1. reaction HfF<sub>4</sub>(OH<sub>2</sub>)(g) + e⁻ → HfF<sub>4</sub>⁻(g) + H<sub>2</sub>O(g): CCSD(T)//ωB97X-D3(BJ) (remark: not checked against measurements) reaction threshold energy from thermochemistry at 0 K 0.33 eV
2. wurtzite GaN in P6<sub>3</sub>mc, Pd<sub>Ga</sub> center, neutral charge state, spin magnetic moment 3 μ<sub>B</sub>: PBEsol (partly with r2SCAN force constants) + T-matrix (remark: not checked against measurements; leaves out scattering by the defect's spin or reorientation) f<sub>res</sub>,min from the phonon scattering phase shifts, sharp or broad resonance 3.0 THz
3. α-Al<sub>2</sub>O<sub>3</sub>, N<sub>O</sub>-N<sub>O</sub> complex, charge +1, C1 symmetry, local vibrational mode: the only one, mainly a stretch of N-N: HSE06 at r2SCAN's lattice (remark: its lab check passed, but had no case like this) wave number within the harmonic approximation 1053 cm-1
4. clean (0001) surface of cobalt, surface Co atom (bonded to 9 Co, and to 3 C of the adsorbate; level with the adsorbate-free surface's top heavy atom) beside intact adsorbed Mo(C6H6)2, adsorbate coverage of 1.19 per nm²: PBEsol ΔSCF on r2SCAN+rVV10 geometries (remark: its lab check passed, but had no case like this; partly dissociated, with a bond stretched by over 18%; about the mean of a spin-split line) XPS chemical shift of Co 2p3/2 from the substrate component -0.02 eV
5. amorphous Ga-Zn oxide (Ga:Zn = 1:1), Zn atom (bonded to 4 O; 3.73 Å from the defect) at an O vacancy holding one H (charge +1; as H on metal; the missing O was bonded to 1 Ga and 3 Zn; nearest metals Zn at 1.9 Å, Zn at 1.9 Å, Ga at 2.0 Å, Zn at 2.4 Å and Zn at 3.7 Å): LAK on r2SCAN geometries (remark: such values missed their lab check; a learned potential made the glass) ⁶⁷Zn NMR quadrupolar coupling parameter C_Q -11.0 MHz
6. reaction Rh(acac)(cod)* → Rh(acac)* + cod* on Rh(111) precovered with 11.4 Al per nm², 1.57 nm² cell, acac: acetylacetonate, cod: 1,5-cyclooctadiene: harmonic transition-state theory on RPBE//rev-vdW-DF2 (remark: a bond is so stretched that an adsorbate may be little more than its pieces; the layer has a lower arrangement that the search missed; the barrier may be far too high, as the path may not begin at the reactant's lowest pose; the saddle has no imaginary mode on a rigid slab; the surface itself rearranges; the search may have missed a lower arrangement of the layer; may be too fast, as any rise to the separated fragments isn't counted) base-10 logarithm of the forward reaction rate constant in s⁻¹ at 200 °C 6.4, base-10 logarithm of the forward reaction rate constant in s⁻¹ at 300 °C 7.8, base-10 logarithm of the forward reaction rate constant in s⁻¹ at 400 °C 8.8
7. dissociation of adsorbed Co(CH<sub>2</sub>CHCH<sub>2</sub>)(CO)<sub>3</sub> into adsorbed Co(CO)<sub>3</sub> and CH<sub>2</sub>CHCH<sub>2</sub> on the Co/Si-terminated CoSi(100) surface bearing 6.4 Cl atoms per nm², supercell area of 1.56 nm²: r2SCAN+rVV10//rev-vdW-DF2 (remark: the same calculation in rev-vdW-DF2 missed its lab check on clean surfaces' barriers; the surface itself rearranges; the energy of spin polarization is rev-vdW-DF2's; the layer rearranges into a higher form than its reference, and a lower one may exist; only an estimate, as no saddle converged; the slab's lower magnetic state isn't used) activation energy from the adsorbed reactant 1.89 eV, E<sub>TS</sub> − E(gas-phase reactant) 1.01 eV, ΔE<sub>TS</sub> relative to the clean surface (gas-phase reference for both) 2.01 eV
8. H-Si(100) surface (2×1, 1 H on each dimer atom), etch step (*Si)2(*SiH)SiH + F2(g) → (*Si)2SiHF + *SiHF (F2 breaking the Si-Si dimer bond; biaxially strained by +2%), cell area 1.23 nm²: r2SCAN+rVV10 (remark: its k-points omit Γ, so the gap may be too wide) HOMO level of the slab before the etch step (E<sub>vac</sub> = 0) -5.44 eV, LUMO level of the slab before the etch step (E<sub>vac</sub> = 0) -3.79 eV, highest occupied eigenvalue of the reacted slab, referenced to the vacuum level, with no gas-phase products present -5.73 eV, vacuum-referenced energy of the slab's lowest unoccupied state after reaction and desorption of any volatile product -4.07 eV
9. one adsorbed indium atom at a step with a triangular microfacet (B type) on the (111) surface of silver: transition-state theory on r2SCAN+rVV10 (remark: this method missed its lab check on barriers; the prefactor is assumed, and may be tenfold off; only a scale, as the barrier is under 3 kT) interlayer mass-transport rate per path, exchange mechanism, downward, at 100 °C 7.1e+10 s⁻¹, interlayer mass-transport rate per path, exchange mechanism, downward, at 250 °C 1.5e+11 s⁻¹, interlayer mass-transport rate per path, exchange mechanism, downward, at 400 °C 2.2e+11 s⁻¹
10. In-Zn-O in the amorphous phase (In:Zn at. ratio 1:1), In atom (bonded to 6 O; 3.33 Å from the defect) at interstitial H (charge -1; as H on metal; nearest metals Zn at 1.6 Å, Zn at 1.7 Å, In at 3.3 Å, Zn at 3.5 Å and In at 3.6 Å): LAK on r2SCAN geometries (remark: such values missed their lab check, which had only other elements; a learned potential made the glass; usually not the lowest form at this charge; the sign means little, as η is near 1) ¹¹⁵In C_Q 206 MHz
11. clean (110) surface of tungsten, band of the antisymmetric W-C stretch of C bonded to O and three W (mixed with the skeletal bend at C bonded to O and three W; the lower in wavenumber of 2 such; one mode per cell) at the reacting site after the step Mo(CO)6 → Mo(CO)5* + CO*, 1.1 nm² surface cell: r2SCAN+rVV10 (remark: such values missed their lab check in r2SCAN+rVV10; the product may have lower forms) wave number (harmonic) 359 cm-1
12. ScF<sub>3</sub>(100) surface at a six-coordinate site, ligand transfer F* + Hacac → acac* + HF, which hands acac to a top Sc atom (originally bonded to 6 F), 1.62 nm² supercell: r2SCAN+rVV10 (remark: this method missed its lab check on barriers; a higher saddle may lie on the way; a lower path may exist; the barrier may be largely the molecule's release from another site; the saddle covers only part of the step) activation energy from the adsorbed state 0.69 eV, energy of the TS referenced to the separated reactants -1.20 eV, reverse activation energy from the adsorbed products 0.06 eV